formula; symmetry; case; functional; calculated band gap [eV]
orthorhombic Cu2NiP4PtSr4; #44; (001)-plane biaxial strain: -1%; PBEsol+DMFT; 0.00
tetragonal PtTiZn; #99; -; PBEsol+DMFT; 0.00
rhombohedral F3O3Rb3W; #146; [1-100], [11-20] shear strain component = +3%; HISS; 6.93
trigonal Pd3Si2; #164; -; WC; 0.00
orthorhombic Al2BGaP4; #25; at 4.5 GPa; MS0; 1.49
Ta4GeSi; I422; on the lattice of Hf4GeSi; DFT-HSE06; 0.00
Y6ZnGeN8; P-42m; -; DFT-HSE06; 1.48
tetragonal CaGa4Pt3; #123; -; DFT-HSE06; 0.00
Mn2NiPt9; P-3m1; +1.6% biaxial strain in the (0001) plane; WC; 0.00
monoclinic Ga5P4Sb; #8; -; DFT-HSE06; 1.48
BeHg4Se5; I-4; -1% biaxial strain in the (001) plane; PBE0; 1.15
trigonal LuO6Y3; #156; keeping the La3LuO6 lattice; DFT (LDA); 3.39
rhombohedral HgSeTe3Zn3; #160; at 3 GPa; DFT-r2SCAN; 0.34
hexagonal disodium diselenide; #194; -; DFT-HSE06; 1.50
Sr2Ag2PAs; P-6m2; at 1 GPa; r2SCAN0; 1.64
tetragonal AgBaMg2Si; #107; -; DFT-HSE06; 0.00
cubic GaMnPt2; #225; -; OFR2; 0.00
Pb2IrRhN2; Pmmm; -; vdW-DF; 0.00
cubic Co2LiSi; #225; keeping the LiRh2Si lattice; PBEsol+DMFT; 0.00
monoclinic Al3As4In2Sb; #8; keeping the In2Al3P4Sb lattice; GW (G₀W₀@HSE06); 1.83
trigonal S5TeTi2W; #156; -; HSEsol; 0.00
trigonal CaF6Sn; #149; at 8 GPa; GLLB-SC; 10.18
hexagonal AcCsO2; #194; -; LDA (VWN); 2.79
tetragonal magnesium boronitride; #123; relaxed from Pmmm; DD-RSH-CAM; 1.87